r2SCAN gives Sc substituting for Ti in Ti2CGe MAX phase (P63/mmc) (1 in 16) a mean density of states in a window of roughly ±0.4 eV centred on E_F of 0.399 states/eV per atom.

PBE gives Al3InGaP3As2 (Pm, monoclinic) a hole effective mass (harmonic mean over directions) of 0.298 mₑ.

HSE06@PBE predicts that a (100) film of Al2O3 (about 12 Å thick, with Ga for the outermost Al) has an ionization potential (IP) of 8.48 eV.

revPBE+D3(BJ) gives Al3As2PO12 (C2) (remark: doubtful: it includes the strain energy of another functional's geometry) a ΔH_mix relative to AlAsO4 (P3121) and AlPO4 (P3121) of 0.781 meV per atom.